Calculated properties

- InGaO3 (indium gallium oxide) (#8): r2SCAN meta-GGA electron effective mass 0.21 m_0